- HfCu₄Si₂ in P4₂/mnm, No. 136: Ziman's formula (on r²SCAN's electron-phonon coupling, with PBEsol's spin-orbit correction) phonon-limited TCR at 300 K (r2SCAN, including any SOC correction) 0.376 % per K
- CaIrAl in Pnma, No. 62, spin-orbit: if heavy: Ziman's formula (on r²SCAN's electron-phonon coupling, with PBEsol's spin-orbit correction) phonon-limited TCR at 300 K (r2SCAN, including any SOC correction) 0.362 % per K
- Lu₃As₂Se in Immm, No. 71, spin-orbit: if heavy: Ziman's formula (on r²SCAN's electron-phonon coupling, with PBEsol's spin-orbit correction) phonon-limited TCR at 300 K (r2SCAN, including any SOC correction) 0.355 % per K
- ordered Hf₀.₅Zr₀.₅N in P4/mmm, No. 123, spin-orbit: if heavy: Ziman's formula (on r²SCAN's electron-phonon coupling, with PBEsol's spin-orbit correction) phonon-limited TCR at 300 K (r2SCAN, including any SOC correction) 0.411 % per K
- Ta₂Mo₄C₃N₃ in Imm2, No. 44, spin-orbit: if heavy: Ziman's formula (on r²SCAN's electron-phonon coupling, with PBEsol's spin-orbit correction) phonon-limited TCR at 300 K (r2SCAN, including any SOC correction) 0.473 % per K
- Hf₂TiN in Immm, No. 71: Ziman's formula (on r²SCAN's electron-phonon coupling, with PBEsol's spin-orbit correction) phonon-limited TCR at 300 K (r2SCAN, including any SOC correction) 0.387 % per K
- LuScSbTe in Pmma, No. 51, spin-orbit: if heavy: Ziman's formula (on r²SCAN's electron-phonon coupling, with PBEsol's spin-orbit correction) phonon-limited TCR at 300 K (r2SCAN, including any SOC correction) 0.360 % per K
- HfTaSb in Pnma, No. 62, spin-orbit: if heavy: Ziman's formula (on r²SCAN's electron-phonon coupling, with PBEsol's spin-orbit correction) phonon-limited TCR at 300 K (r2SCAN, including any SOC correction) 0.350 % per K
- Hf2CdN in P63/mmc, spin-orbit: if heavy: Ziman's formula (on r²SCAN's electron-phonon coupling, with PBEsol's spin-orbit correction) phonon-limited TCR at 300 K (r2SCAN, including any SOC correction) 0.379 % per K
- Hf4B2N3 in P-3m1, spin-orbit: if heavy: Ziman's formula (on r²SCAN's electron-phonon coupling, with PBEsol's spin-orbit correction) phonon-limited TCR at 300 K (r2SCAN, including any SOC correction) 0.411 % per K
- Sc₈Tc₄Cu₃Au in Pm3̄m, No. 221, spin-orbit: if heavy: Ziman's formula (on r²SCAN's electron-phonon coupling, with PBEsol's spin-orbit correction) phonon-limited TCR at 300 K (r2SCAN, including any SOC correction) 0.373 % per K
- ScZr₃Os₄ in Im3̄m, No. 229, spin-orbit: if heavy: Ziman's formula (on r²SCAN's electron-phonon coupling, with PBEsol's spin-orbit correction) phonon-limited TCR at 300 K (r2SCAN, including any SOC correction) 0.367 % per K
- Ta₅Ru₃ in R3̄m, No. 166, spin-orbit: if heavy: Ziman's formula (on r²SCAN's electron-phonon coupling, with PBEsol's spin-orbit correction) phonon-limited TCR at 300 K (r2SCAN, including any SOC correction) 0.363 % per K
- ScTeSe₄ in C2/m, No. 12: Ziman's formula (on r²SCAN's electron-phonon coupling, with PBEsol's spin-orbit correction) phonon-limited TCR at 300 K (r2SCAN, including any SOC correction) 0.349 % per K
- V₂WRe in Fm3̄m, No. 225, spin-orbit: if heavy: Ziman's formula (on r²SCAN's electron-phonon coupling, with PBEsol's spin-orbit correction) phonon-limited TCR at 300 K (r2SCAN, including any SOC correction) 0.400 % per K
- Hf2CBr2 in P-3m1, spin-orbit: if heavy: Ziman's formula (on r²SCAN's electron-phonon coupling, with PBEsol's spin-orbit correction) phonon-limited TCR at 300 K (r2SCAN, including any SOC correction) 0.399 % per K
- ReTcB4 in Pmma: Ziman's formula (on r²SCAN's electron-phonon coupling, with PBEsol's spin-orbit correction) phonon-limited TCR at 300 K (r2SCAN, including any SOC correction) 0.468 % per K
- RhIrAs in F-43m, spin-orbit: if heavy: Ziman's formula (on r²SCAN's electron-phonon coupling, with PBEsol's spin-orbit correction) phonon-limited TCR at 300 K (r2SCAN, including any SOC correction) 0.360 % per K
- YTh₂H₆ in I4/mmm, No. 139, spin-orbit: if heavy: Ziman's formula (on r²SCAN's electron-phonon coupling, with PBEsol's spin-orbit correction) phonon-limited TCR at 300 K (r2SCAN, including any SOC correction) 0.419 % per K
- hP6-tungsten diboride, spin-orbit: if heavy: Ziman's formula (on r²SCAN's electron-phonon coupling, with PBEsol's spin-orbit correction) phonon-limited TCR at 300 K (r2SCAN, including any SOC correction) 0.469 % per K
- Hf₂ZrTaB₄ in Pm, No. 6, spin-orbit: if heavy: Ziman's formula (on r²SCAN's electron-phonon coupling, with PBEsol's spin-orbit correction) phonon-limited TCR at 300 K (r2SCAN, including any SOC correction) 0.438 % per K
- PdAgAu in I4₁/amd, No. 141, spin-orbit: if heavy: Ziman's formula (on r²SCAN's electron-phonon coupling, with PBEsol's spin-orbit correction) phonon-limited TCR at 300 K (r2SCAN, including any SOC correction) 0.350 % per K
- MAX-phase Hf₂SnN, spin-orbit: if heavy: Ziman's formula (on r²SCAN's electron-phonon coupling, with PBEsol's spin-orbit correction) phonon-limited TCR at 300 K (r2SCAN, including any SOC correction) 0.387 % per K
- Y₅Ir₂Si in I4/mcm, No. 140, spin-orbit: if heavy: Ziman's formula (on r²SCAN's electron-phonon coupling, with PBEsol's spin-orbit correction) phonon-limited TCR at 300 K (r2SCAN, including any SOC correction) 0.348 % per K